Simulation summary

Sn2AuAg4In5 (space group Cm) | DFT (PBE) | volume: 23.2 Å³/atom
Nb2WVO8 (space group Cmm2), (010)-oriented surface, film thickness 3.4 Å | DFT (PBEsol) (remark: not the ground state) | net moment: 0.16 μB/atom
Y2AlInN4 (space group Pmm2) | revPBE | volume: 13.1 Å³/atom
RbNaF2 (space group R-3m) | DFT (r2SCAN) | lattice constant a: 3.563 Å | lattice constant c: 18.21 Å
Cd3Hg2S4Se (space group Cm), neutral Se-on-S antisite (site 3 of 4), 30-atom cell | PBE+D4 | computed gap between filled and empty levels: 0.049 eV
chalcopyrite lithium gallium telluride | PET-OMat-S (machine-learned potential) | energy of formation: -0.64 eV/atom
ordered Mg0.5Zn0.5O (space group P4/mmm), (110)-oriented surface, film thickness 4.2 Å | PBE+D3 (remark: doubtful: it includes the strain energy of another functional's geometry) | surface energy: 1.07 J/m2
InAlAsP (space group P3m1), (11-20)-oriented surface, film thickness 6.2 Å | DFT (PBEsol) (remark: doubtful: it includes the strain energy of another functional's geometry) | surface energy: 0.74 J/m2
MgCu2O3 (space group Pmmn), (010) surface, 9.5 Å film | MACE-MPA-0 (machine-learned potential) | surface energy: 1.15 J/m2
Mg2PbP2 (space group P-4m2) | PW91 | density of states within about 0.4 eV of the Fermi level: 0.406 states/eV per atom
BaPbSSe (space group R3m) | HSE06@PBE | computed smallest direct gap: 2.318 eV
Al4P2AsSb (space group Cm), (010)-oriented surface, film thickness 8.1 Å | hybrid DFT (HSE06) | computed band gap: 1.79 eV
HgZnSSe (space group R3m), gold dopant on a mercury site, 14.3% Au-doped, at a (0001) biaxial strain of +3% (ordered structure's axes) | DFT (PBEsol) | computed gap between filled and empty levels: 0.000 eV
TiWAl4 (space group Amm2) | r2SCAN+SOC | density of states within about 0.2 eV of the Fermi level: 0.571 states/eV per atom
RhCo (space group R-3m), (11-20)-oriented surface, film thickness 9.1 Å | DFT (PBE) | computed band gap: 0.00 eV
PdNiGeSi (space group Pmn2_1), (010)-oriented surface, film thickness 5.5 Å | DFT (LDA) | mean distance to the nearest neighbour: 2.323 Å | distance between the film's outermost nuclei: 4.535 Å | shortest distance between two atoms: 2.246 Å
ordered Ga0.5Al0.5N (space group P3m1), (11-20)-oriented surface, film thickness 6.3 Å | DFT (PBE) | mean distance to the nearest neighbour: 1.853 Å | distance between the film's outermost nuclei: 4.869 Å | shortest distance between two atoms: 1.803 Å
molybdenum (space group Im-3m), substitutional vanadium atom, substitution level 1/32 | DFT (r2SCAN) | density of states within about 0.4 eV of the Fermi level: 0.593 states/eV per atom
HfVSe4 (space group P2/m) | DFT (PBE) (remark: doubtful: it includes the strain energy of another functional's geometry) | energy of formation: -0.98 eV/atom
Mg2PtAg (space group P4/mmm), (110)-oriented surface, film thickness 8.8 Å | DFT (PBEsol) | mean distance to the nearest neighbour: 2.693 Å | distance between the film's outermost nuclei: 6.902 Å | shortest distance between two atoms: 2.603 Å
Y2Sc3N5 (space group C2/m), neutral nitrogen vacancy (next to 3 Sc and 3 Y), supercell size: 30 atoms | DFT (PBEsol) (remark: doubtful) | net spin moment of the cell: 0.312 μB | largest spin moment on one atom: 0.009 μB
InGaAlAs3 (space group Imm2), (010)-oriented surface, film thickness 10.3 Å | WC | electron affinity: 4.15 eV
WMoGeSi3 (space group Amm2) | PW91 (remark: doubtful) | density of states within about 0.2 eV of the Fermi level: 0.110 states/eV per atom
C15 ScAl2 (space group Fd-3m) | DFT (LDA) (remark: doubtful) | density of states within about 0.4 eV of the Fermi level: 0.559 states/eV per atom
zirconium disilicide (space group Fddd), (110)-oriented surface, film thickness 6.6 Å | DFT (PBEsol) | computed band gap: 0.00 eV; vs expt.: bulk ZrSi2 (Cmcm): band gap = 0 eV (metallic, no gap)
BaZrPI (space group R3m) | DFT (PBE) (remark: doubtful) | density of states within about 0.2 eV of the Fermi level: 0.362 states/eV per atom
MoSSe (space group P-3m1), sheet, 2 layers | PBE+D3(BJ) | mean distance to the nearest neighbour: 2.446 Å | height between the outermost atoms: 9.350 Å | mean spacing of the layers: 6.049 Å
rutile MgF2 (space group P42/mnm), neutral Mg vacancy, 24-atom cell | DFT (PBEsol) | computed gap between filled and empty levels: 0.000 eV
InBeN (space group Cmce) | DFT (PBEsol) | volume: 13.2 Å³/atom
Co2CSe (space group Pmn2_1), (100)-oriented surface, film thickness 8.3 Å | DFT (PBE) | surface energy: 0.41 J/m2
chalcopyrite copper gallium selenide (space group I-42d), (110)-oriented surface, film thickness 7.9 Å | DFT (PBEsol) | electron affinity: 4.07 eV; vs expt.: CuGaSe2 (I-42d): electron affinity = 4 eV
GeSi5C5Sn (space group Cm), neutral germanium-on-silicon antisite (next to 3 C and 1 Ge), supercell size: 36 atoms | DFT (PBEsol) | mean outward shift of the defect site's first shell of neighbours: 0.074 Å | largest shift of a host atom: 0.079 Å